Ru5Mo2 (R-3m), (10-11) face, d_slab = 9.3 Å by r²SCAN+D3(BJ)-ATM+SOC (remark: doubtful: it includes the strain energy of another functional's geometry) → surface energy 3.03 J/m²
TiZr2Te6, neutral antisite zirconium on the tellurium sublattice (ZrTe) (next to 2 Ti and 1 Zr) in a sheet, 27-site supercell by HSE03 (remark: doubtful) → work function 4.77 eV
Sc2BaO4 (I41/amd), lutetium on the scandium site (LuSc), substituted fraction x = 1/8 by PET-OMat-S (machine-learned potential) → substitution energy -0.51 eV
RbNaCdTe2 (Cccm) by SevenNet-0 (machine-learned potential) → energy of formation -0.85 eV per atom
ZnCd5Se5Te (Pmm2), gallium on the cadmium site (GaCd) (site 5 of 5), substituted fraction x = 1/10 by r2SCAN meta-GGA (remark: doubtful) → net spin moment of the cell 0.111 μB, largest spin moment on one atom 0.028 μB
PtCo2Rh (I-4m2) by DFT (PBEsol) → longitudinal speed of sound in a polycrystal 5.211 km/s, transverse speed of sound in a polycrystal 2.779 km/s, elastic Debye temperature 397.4 K
Zr3TiNb2Sn2Pb (Amm2) by PET-OMat-S (machine-learned potential) → transverse speed of sound in a polycrystal 2.299 km/s, elastic Debye temperature 275.8 K
ordered Ba0.8Sr0.2Te (R-3m) by mBEEF → theoretical widest gap near the Fermi level 2.312 eV, theoretical gap between filled and empty levels 2.312 eV